Calculated properties

At the DFT-r2SCAN level, RbFeF4 in P4/mmm (+1% biaxial strain in the (001) plane) shows a (001) out-of-plane strain of -0.503 %.

According to DFT-PBEsol, HfO2 in P42/nmc (-2% biaxial strain in the (001) plane) has a (001) out-of-plane strain of 0.957 %.

At the DFT-PBEsol level, ordered SrHf<sub>0.5</sub>Ti<sub>0.5</sub>O<sub>3</sub> in #87 (-1% biaxial strain parallel to (001)) shows a (001) out-of-plane strain of 0.630 %.

According to DFT-PBEsol, AsFeNa in #129 (+1.2% biaxial strain parallel to (001)) has a (001) out-of-plane strain of -1.254 %.

At the DFT-PBEsol level, Al<sub>2</sub>FeLa<sub>3</sub>O<sub>9</sub> in #123 (-3% biaxial strain parallel to (001)) shows a (001) out-of-plane strain of 2.299 %.

According to DFT-r2SCAN, Th2SbN2 in I4/mmm (-2% biaxial strain in the (001) plane) has a (001) out-of-plane strain of 1.589 %.

At the DFT-PBE level, YLuV2O8 in I-4m2 (+2% biaxial strain in the (001) plane) shows a (001) out-of-plane strain of -1.044 %.

According to DFT-PBE, Li2MnCoAs2 in P-4m2 (+2.4% biaxial strain in the (001) plane) (remark: doubtful) has a (001) out-of-plane strain of -1.597 %.

According to DFT-PBE, Ba2InNbO6 in P4/mmm (-0.5% biaxial strain in the (001) plane) has a (001) out-of-plane strain of 0.385 %.

According to DFT-PBE, AgBiGe<sub>2</sub>P<sub>4</sub> in #82 (+2% biaxial strain parallel to (001)) has a (001) out-of-plane strain of -3.488 %.

At the DFT-PBEsol level, stannite-type Cu<sub>2</sub>FeSe<sub>4</sub>Sn (+0.5% biaxial strain parallel to (001)) shows a (001) out-of-plane strain of -0.681 %.

At the DFT-PBEsol level, Ag<sub>3</sub>CuNi<sub>2</sub>Sn<sub>2</sub> in #115 (-1.6% biaxial strain parallel to (001)) shows a (001) out-of-plane strain of 2.576 %.